First-principles data

Formula & Case & Functional & Remark & Result \\
\hline
amorphous In-Ga-O with In:Ga = 1:1 & In atom (neighbours O at 2.08, 2.09, 2.10, 2.12 and 2.22 Å; nearest metal Ga at 2.88 Å; 2.6 Å from the defect) at an O vacancy (charge +1; the missing O was bonded to 3 In and 1 Ga; nearest metals Ga at 1.8 Å, In at 2.3 Å, In at 2.6 Å, In at 2.7 Å and Ga at 3.6 Å) & r2SCAN & a learned potential made the glass; this form is never the stable one in HSE06 & s-projected atomic spin population (PAW sphere) 0.002 electrons; on-site p spin magnetisation within the PAW radius 0.000 electrons; d-orbital spin population in the atom's PAW sphere 0.001 electrons \\
non-crystalline In–Ga–Zn oxide with [In]:[Ga]:[Zn] = 3:1:1 & O atom (neighbours Ga at 1.90 Å (which has 4 O), In at 2.27 Å (6 O), In at 2.37 Å (4 O), In at 2.40 Å (5 O); 3.03 Å from the defect) at an O vacancy (charge +1; the missing O was bonded to 3 In and 1 Ga; nearest metals In at 1.9 Å, Ga at 2.0 Å, In at 2.7 Å, In at 2.7 Å and In at 3.6 Å) & HSE06 on r2SCAN geometries & a learned potential made the glass; this form is never the stable one in HSE06 & s-projected atomic spin population (PAW sphere) 0.007 electrons; on-site p spin magnetisation within the PAW radius 0.057 electrons \\
amorphous InGaZnO4 (cooled at 3 K/ps) & In atom (neighbours O at 2.08, 2.10, 2.13, 2.23 and 2.25 Å; nearest metal Ga at 3.21 Å; 2.32 Å from the defect) at an O vacancy (charge +1; the missing O was bonded to 3 In; nearest metals In at 1.8 Å, In at 2.3 Å, In at 2.4 Å, Ga at 2.9 Å and Ga at 3.5 Å) & r2SCAN & a learned potential made the glass; it may ionize in a larger cell; this form is never the stable one in HSE06 & s-projected atomic spin population (PAW sphere) 0.010 electrons; on-site p spin magnetisation within the PAW radius 0.004 electrons; d-orbital spin population in the atom's PAW sphere 0.004 electrons \\
amorphous Ga-Zn-O with Ga:Zn = 5:1 & H atom (neighbours Ga at 1.75 Å (which has 4 O), Ga at 2.03 Å (3 O), Ga at 2.19 Å (3 O); nearest O at 2.33 and 2.64 Å) at an O vacancy holding one H (charge 0; as H on metal; the missing O was bonded to 3 Ga; nearest metals Ga at 1.3 Å, Ga at 1.7 Å, Ga at 2.8 Å, Ga at 3.3 Å and Ga at 3.5 Å) & r2SCAN & a learned potential made the glass; this form is never the stable one in HSE06 & s-projected atomic spin population (PAW sphere) 0.044 electrons \\
amorphous Ga-Zn-O with Ga:Zn = 2:1 & Ga atom (neighbours O at 1.82, 1.84, 1.88 and 1.89 Å; nearest metal Zn at 3.06 Å; 4.66 Å from the defect) at an O vacancy (charge +1; the missing O was bonded to 2 Ga and 2 Zn; nearest metals Ga at 1.8 Å, Ga at 2.0 Å, Zn at 2.5 Å, Zn at 2.5 Å and Zn at 2.8 Å) & LAK on r2SCAN geometries & a learned potential made the glass; this form is never the stable one in HSE06 & s-projected atomic spin population (PAW sphere) 0.001 electrons; on-site p spin magnetisation within the PAW radius 0.001 electrons; d-orbital spin population in the atom's PAW sphere 0.000 electrons \\
non-crystalline In–Ga–Zn oxide with [In]:[Ga]:[Zn] = 1:3:2 & H atom (neighbours Zn at 1.71 Å (which has 4 O), Zn at 1.86 Å (3 O); nearest O at 2.41 and 2.43 Å) with the most spin in its sphere at interstitial H (charge 0; as H on metal; nearest metals Zn at 1.7 Å, Zn at 1.9 Å, Zn at 2.7 Å, In at 2.8 Å and Zn at 2.8 Å) & HSE06 on r2SCAN geometries & a learned potential made the glass; this form is never the stable one in HSE06 & s-projected atomic spin population (PAW sphere) 0.239 electrons \\
amorphous In-Zn-O with In:Zn = 1:2 & Zn atom (neighbours O at 1.90, 1.91 and 2.06 Å; nearest metal Zn at 2.86 Å; 1.9 Å from the defect) at an O vacancy (charge +1; the missing O was bonded to 1 In and 2 Zn; nearest metals Zn at 1.9 Å, In at 2.0 Å, Zn at 2.9 Å, Zn at 3.3 Å and Zn at 3.4 Å) & HSE06 on r2SCAN geometries & a learned potential made the glass; it may ionize in a larger cell; this form is never the stable one in HSE06 & s-projected atomic spin population (PAW sphere) 0.024 electrons; on-site p spin magnetisation within the PAW radius 0.029 electrons; d-orbital spin population in the atom's PAW sphere 0.011 electrons \\
amorphous In-Ga-O with In:Ga = 1:5 & Ga atom (neighbours O at 1.80, 1.83 and 1.85 Å; nearest metal Ga at 2.89 Å; 2.4 Å from the defect) with the most spin in its sphere at an O vacancy holding one H (charge 0; as H on metal; the missing O was bonded to 3 Ga; nearest metals Ga at 1.8 Å, Ga at 1.8 Å, Ga at 2.4 Å, Ga at 3.4 Å and Ga at 3.5 Å) & r2SCAN & a learned potential made the glass; this form is never the stable one in HSE06 & s-projected atomic spin population (PAW sphere) 0.057 electrons; on-site p spin magnetisation within the PAW radius 0.094 electrons; d-orbital spin population in the atom's PAW sphere 0.014 electrons \\
amorphous Ga-Zn-O with Ga:Zn = 1:2 & H atom (neighbours Zn at 1.68 Å (which has 3 O), Zn at 1.85 Å (4 O); nearest O at 2.51 and 2.54 Å) with the most spin in its sphere at interstitial H (charge 0; as H on metal; nearest metals Zn at 1.7 Å, Zn at 1.9 Å, Ga at 2.9 Å, Zn at 3.6 Å and Ga at 3.7 Å) & LAK on r2SCAN geometries & a learned potential made the glass; the structure isn't a minimum in HSE06; this form is never the stable one in HSE06 & s-projected atomic spin population (PAW sphere) 0.165 electrons \\
non-crystalline In–Ga–Zn oxide with [In]:[Ga]:[Zn] = 1:1:4 & H atom (neighbours Zn at 1.77 Å (which has 4 O), In at 1.94 Å (4 O), Zn at 1.95 Å (3 O); nearest O at 2.54 and 2.61 Å) at an O vacancy holding two H (charge +1; as two H on metals; the missing O was bonded to 2 In and 2 Zn; nearest metals Zn at 2.0 Å, In at 2.0 Å, Zn at 2.2 Å, In at 2.9 Å and Ga at 3.0 Å) & r2SCAN & a learned potential made the glass; the structure isn't a minimum in HSE06; this form is never the stable one in HSE06 & s-projected atomic spin population (PAW sphere) 0.018 electrons \\
am-Ga2O3 & Ga atom (neighbours O at 1.84, 1.87, 1.90, 2.00 and 2.10 Å; nearest metal Ga at 2.91 Å; 1.99 Å from the defect) at an O vacancy (charge +1; the missing O was bonded to 3 Ga; nearest metals Ga at 1.7 Å, Ga at 2.0 Å, Ga at 2.3 Å, Ga at 3.1 Å and Ga at 3.2 Å) & r2SCAN & a learned potential made the glass; this form is never the stable one in HSE06 & s-projected atomic spin population (PAW sphere) 0.004 electrons; on-site p spin magnetisation within the PAW radius 0.009 electrons; d-orbital spin population in the atom's PAW sphere 0.007 electrons \\
amorphous In-Ga-Zn oxide (In:Ga:Zn = 1:4:1) & Ga atom (neighbours O at 1.90, 1.94, 1.99 and 2.03 Å; nearest metal In at 3.03 Å; 1.85 Å from the defect) with the most spin in its sphere at an O vacancy (charge +1; the missing O was bonded to 2 Ga; nearest metals Ga at 1.9 Å, Ga at 2.4 Å, Zn at 2.7 Å, Ga at 2.9 Å and Zn at 3.0 Å) & r2SCAN & a learned potential made the glass; this form is never the stable one in HSE06 & s-projected atomic spin population (PAW sphere) 0.123 electrons; on-site p spin magnetisation within the PAW radius 0.093 electrons; d-orbital spin population in the atom's PAW sphere 0.005 electrons \\